First-principles data

In the lab, La2S3 (Pnma) shows a density of 4.9 g/cm³ (α, pycnometry). In the lab, La2S3 (phase not stated) shows a cohesive energy of 6.04 eV per atom (heats of formation). Within r2SCAN+rVV10, alpha-lanthanum sulfide is found to have a calculated density of 4.98 g/cm³, a formation energy with respect to competing phases of -77 meV per atom and an atomisation energy per atom of 6.08 eV per atom. Within DFT-r2SCAN, MgPd4Cu (Cmmm) is found to have a calculated density of 9.83 g/cm³, a formation energy with respect to competing phases of 22 meV per atom, an atomisation energy per atom of 4.00 eV per atom and a total density of states (TDOS) at EF of 0.42 per eV per atom. Sr4Pt (Cmce) was studied in DFT-r2SCAN, where its calculated density equals 3.94 g/cm³, its formation energy with respect to competing phases equals -1 meV per atom, its atomisation energy per atom equals 3.04 eV per atom and its total density of states (TDOS) at EF equals 0.64 per eV per atom. Ge3As2Se6 (R-3m) was studied in vdW-DF3-opt2, where its calculated density equals 5.63 g/cm³ and its formation energy with respect to competing phases equals 8 meV per atom. Within DFT-r2SCAN, Cs3SrEu4Mo8O32 (F222) is found to have a calculated density of 5.19 g/cm³, a formation energy with respect to competing phases of 5 meV per atom, an atomisation energy per atom of 5.65 eV per atom and a total density of states (TDOS) at EF of 0.32 per eV per atom. CsAsTe2 (C2/c) was studied in r2SCAN+rVV10, where its calculated density equals 4.46 g/cm³, its formation energy with respect to competing phases equals 91 meV per atom and its atomisation energy per atom equals 2.70 eV per atom. Within DFT-r2SCAN, Li2CaGd3Ru2O12 (P1) is found to have a calculated density of 6.67 g/cm³, a formation energy with respect to competing phases of 8 meV per atom and an atomisation energy per atom of 5.73 eV per atom. Within r2SCAN+U, Ti3SnO8 (Immm) is found to have a calculated density of 4.97 g/cm³ and a formation energy with respect to competing phases of 30 meV per atom. Cd2SeS (P3m1) was studied in r2SCAN+D4, where its calculated density equals 5.21 g/cm³ and its formation energy with respect to competing phases equals 8 meV per atom. Within DFT-r2SCAN, Si2BP (I-42d) is found to have a calculated density of 2.67 g/cm³, a formation energy with respect to competing phases of 38 meV per atom and an atomisation energy per atom of 4.93 eV per atom. Ti4VGe3 (P-31m) was studied in DFT-r2SCAN, where its calculated density equals 6.15 g/cm³, its formation energy with respect to competing phases equals 0 meV per atom, its atomisation energy per atom equals 5.10 eV per atom and its total density of states (TDOS) at EF equals 0.56 per eV per atom. calcium diantimonide (P21/m) was studied in r2SCAN+rVV10, where its calculated density equals 5.47 g/cm³, its formation energy with respect to competing phases equals -2 meV per atom, its atomisation energy per atom equals 3.32 eV per atom and its total density of states (TDOS) at EF equals 0.20 per eV per atom. VFe3Al2 (Cmmm) was studied in DFT-r2SCAN, where its calculated density equals 6.30 g/cm³, its formation energy with respect to competing phases equals 61 meV per atom, its atomisation energy per atom equals 4.51 eV per atom and its total density of states (TDOS) at EF equals 0.62 per eV per atom. KInTe2 (I4/mcm) was studied in r2SCAN+rVV10, where its calculated density equals 4.99 g/cm³, its formation energy with respect to competing phases equals -91 meV per atom and its atomisation energy per atom equals 3.01 eV per atom. Within DFT-r2SCAN, La8Ir24Al15Sn (Cmm2) is found to have a calculated density of 12.22 g/cm³, a formation energy with respect to competing phases of 66 meV per atom, an atomisation energy per atom of 6.29 eV per atom and a total density of states (TDOS) at EF of 0.58 per eV per atom. Within r2SCAN+rVV10, Ba2CaAs2 (Cmcm) is found to have a calculated density of 4.39 g/cm³, a formation energy with respect to competing phases of 33 meV per atom and an atomisation energy per atom of 3.91 eV per atom.